Computed values

1. BiMnSbTe4, 2D sheet, +2.4% biaxial strain in its plane: HSE06 hybrid DFT net spin moment 0.71 μB per atom